Calculated properties

Within GGA-PBEsol, Ni3 Sc1 Si2 (P6/mmm) (in the unit cell of YNi₃Si₂) is found to have a density of states within about 0.2 eV of the Fermi level of 0.769 states/eV per atom and a largest spin moment on one atom of 0.000 μB.